Calculated properties

thermal ALD of Cu on Cu(111) from Cu(P(CH3)3)(acac), then H2O2, doses: 10 Pa for 2 s then 100 Pa for 10 s, with 5 s purges, acac: acetylacetonate / a mean-field microkinetic model on rev-vdW-DF2 (worse than guessing on published processes) (remark: this model missed its lab check; the model has no sink for the precursor's carbon, so any that stays limits growth; saturation is unsure, as dense layers rebuild the surface; unlimited, CVD-like growth from an endless supply of gas, with solid C favoured) / net GPC (Cu, 100 °C): 150 atoms/nm² / net GPC (Cu, 200 °C): 71000 atoms/nm² / net GPC (Cu, 300 °C): 1000 atoms/nm² / net GPC (Cu, 400 °C): 2300 atoms/nm²